Task: estimate the LAK on r2SCAN geometries result for a Zn atom (bonded to 4 O; 3.50 Å from the defect) at an O vacancy holding one H (charge -1; as H on metal; the missing O was bonded to 2 Ga and 1 Zn; nearest metals Ga at 1.2 Å, Ga at 1.8 Å, Zn at 2.1 Å, Ga at 3.4 Å and Ga at 3.7 Å) in gallium zinc oxide (amorphous, 1 Ga per 1 Zn) (remark: such values missed their lab check; a learned potential made the glass; metals trap two of the electrons).
Answer: ⁶⁷Zn quadrupole coupling C_Q (eQV_zz/h) 19.0 MHz